Simulation summary

YFeSi (P4/nmm) / PBEsol+DMFT / maximum long-time d-shell magnetic moment in the paramagnetic phase 0.284 Bohr magnetons / maximum instantaneous local moment of a d shell 1.690 Bohr magnetons / quasiparticle mass enhancement 1.253
orthorhombic Co$_{5}$Ru$_{3}$ (Cmm2, No. 35) / PBEsol+DMFT / maximum long-time d-shell magnetic moment in the paramagnetic phase 0.579 Bohr magnetons / maximum instantaneous local moment of a d shell 1.601 Bohr magnetons
Ti2GaN (P63/mmc) / PBEsol+DMFT / maximum long-time d-shell magnetic moment in the paramagnetic phase 0.086 Bohr magnetons / maximum instantaneous local moment of a d shell 1.549 Bohr magnetons
tetragonal HfN$_{2}$Nb$_{2}$W (P4mm, No. 99), neutral Nb-site vacancy (site 1 of 2), 24-atom simulation cell / PBEsol+DMFT / maximum long-time d-shell magnetic moment in the paramagnetic phase 0.128 Bohr magnetons / maximum instantaneous local moment of a d shell 1.734 Bohr magnetons
ZrMoO4 (Cmmm) / PBEsol+DMFT / maximum long-time d-shell magnetic moment in the paramagnetic phase 1.774 Bohr magnetons / maximum instantaneous local moment of a d shell 2.159 Bohr magnetons
triclinic Cu$_{4}$NiS$_{7}$Si$_{2}$ (P1, No. 1) / PBEsol+DMFT / maximum long-time d-shell magnetic moment in the paramagnetic phase 0.685 Bohr magnetons / maximum instantaneous local moment of a d shell 1.062 Bohr magnetons
cubic InPdTi$_{6}$ (Pm$\bar{3}$, No. 200), substitutional Au on the Pd site, 1/4 substitution / PBEsol+DMFT / maximum long-time d-shell magnetic moment in the paramagnetic phase 0.229 Bohr magnetons / maximum instantaneous local moment of a d shell 1.677 Bohr magnetons
BaCaRh2Ge2 (P4mm), Si substituting for Ge (site 2 of 2), 1 in 8 / PBEsol+DMFT / maximum long-time d-shell magnetic moment in the paramagnetic phase 0.013 Bohr magnetons / maximum instantaneous local moment of a d shell 1.159 Bohr magnetons
ScMnAl (Imma) / PBEsol+DMFT / maximum long-time d-shell magnetic moment in the paramagnetic phase 1.476 Bohr magnetons / maximum instantaneous local moment of a d shell 2.467 Bohr magnetons
monoclinic Mn$_{2}$S$_{6}$Sn (C2/m, No. 12), neutral S-site vacancy (next to 3 Mn), 27-atom simulation cell / PBEsol+DMFT / maximum long-time d-shell magnetic moment in the paramagnetic phase 3.840 Bohr magnetons / maximum instantaneous local moment of a d shell 3.980 Bohr magnetons
SrRu2Ge2 (I4/mmm) / PBEsol+DMFT / maximum long-time d-shell magnetic moment in the paramagnetic phase 0.052 Bohr magnetons / maximum instantaneous local moment of a d shell 1.436 Bohr magnetons / quasiparticle mass enhancement 1.117
trigonal Mn$_{2}$S$_{6}$Ti (P$\bar{3}$m1, No. 164), neutral S-site vacancy (site 2 of 3), 36-atom simulation cell / PBEsol+DMFT / maximum long-time d-shell magnetic moment in the paramagnetic phase 3.607 Bohr magnetons / maximum instantaneous local moment of a d shell 3.788 Bohr magnetons
monoclinic ordered W$_{0.75}$Mo$_{0.25}$S$_{1.25}$Te$_{0.75}$ (Cm, No. 8), neutral W-site vacancy (site 3 of 3), 24-atom simulation cell / PBEsol+DMFT / maximum long-time d-shell magnetic moment in the paramagnetic phase 0.000 Bohr magnetons / maximum instantaneous local moment of a d shell 1.738 Bohr magnetons
W2MoVTe8 (P3m1), Sb substituting for Te (site 3 of 8), 1 in 24 / PBEsol+DMFT / maximum long-time d-shell magnetic moment in the paramagnetic phase 1.049 Bohr magnetons / maximum instantaneous local moment of a d shell 2.138 Bohr magnetons
tetragonal AuFePd$_{2}$(110) slab (P4/mmm, No. 123), 5.9 Å thin film / PBEsol+DMFT / maximum long-time d-shell magnetic moment in the paramagnetic phase 3.033 Bohr magnetons / maximum instantaneous local moment of a d shell 3.129 Bohr magnetons
orthorhombic RuSn$_{2}$Y(001) slab (Cmcm, No. 63), 3.7 Å thin film / PBEsol+DMFT / maximum long-time d-shell magnetic moment in the paramagnetic phase 0.206 Bohr magnetons / maximum instantaneous local moment of a d shell 1.509 Bohr magnetons / quasiparticle mass enhancement 1.106